Simulation summary

## c-boron nitride, zirconium-for-boron substitution (ZrB), charge state q = 0, spin S = 1/2
GGA-PBEsol results
remark: from a small supercell, whose images affect the defect strongly; the force constants are rough; sensitive to a small gap between the defect's levels
on-site IFC of Zr (softest axis): 28.7 eV/Å²
Zr self-force constant in the principal direction of intermediate stiffness: 37.8 eV/Å²
on-site IFC of Zr (stiffest axis): 46.9 eV/Å²